At the r²SCAN level, Ga2Al3P5 (Imm2) shows an average volume per atom of 20 Å³/atom.
At the HISS level, tetragonal Ni2RuW (I-4m2, #119) shows a N(E) within ~0.2 eV of EF of 0.438 states/eV per atom and an average Fermi velocity of 5.287 10⁵ m/s.